First-principles data

Within r2SCAN+rVV10, As1 Hg3 I1 Se4 (P6_3mc, #186) is found to have a per-atom electron population of the occupied Hg(5d) states of 9.9, a mercury 5d band centre (filled states only, valence band top at zero) of -6.27 eV, a per-atom electron population of the occupied As(4s) states of 1.8, an arsenic 4s band centre (filled states only, valence band top at zero) of -10.24 eV, a per-atom electron population of the occupied As(4p) states of 2.9 and a per-atom electron population of the occupied Se(4p) states of 4.6.